Simulation summary

Formula  Symmetry  Case  Functional  Remark  Result
W2GeSi3  P4mm  (110) surface, 6.9 Å film  PBE  -  surface energy 2.05 J/m2
MoSSe  P-3m1  sheet, 3 layers  LDA  doubtful  ionisation energy 5.54 eV